First-principles data

SrIrGa4 (Cmcm)
functional: DFT (r2SCAN)
magnitude of the Ir quadrupole coupling constant: 173 MHz
highest-frequency Ir NQR line: 89.3 MHz

lanthanum gold zinc germanide (LaAuZn2Ge) (Imm2, orthorhombic)
functional: DFT (r2SCAN)
magnitude of the Au quadrupole coupling constant: 158 MHz
highest-frequency Au NQR line: 90.7 MHz

HfAuIn (I4/mmm)
functional: DFT (r2SCAN)
magnitude of the Au quadrupole coupling constant: 204 MHz
highest-frequency Au NQR line: 102 MHz

Ir-Au-Zn compound IrAuZn2 (I4/mmm, tetragonal)
functional: DFT (r2SCAN)
magnitude of the Au quadrupole coupling constant: 306 MHz
highest-frequency Au NQR line: 153 MHz

Ta-Mo-Ir compound Ta3Mo2Ir (P4/mmm, tetragonal)
functional: DFT (r2SCAN)
magnitude of the Ir quadrupole coupling constant: 539 MHz
highest-frequency Ir NQR line: 270 MHz

cesium gold americium selenide (CsAuAmSe3) (Cmcm, orthorhombic)
functional: r²SCAN+rVV10
magnitude of the Au quadrupole coupling constant: 140 MHz
highest-frequency Au NQR line: 70.0 MHz

strontium iridium nitride (Sr2IrN2) (I4/mmm, tetragonal)
functional: DFT (r2SCAN)
magnitude of the Ir quadrupole coupling constant: 1441 MHz
highest-frequency Ir NQR line: 720 MHz

Nb-Pd-Au compound NbPd14Au (P4/mmm, tetragonal)
functional: DFT (r2SCAN)
magnitude of the Au quadrupole coupling constant: 43.1 MHz
highest-frequency Au NQR line: 21.6 MHz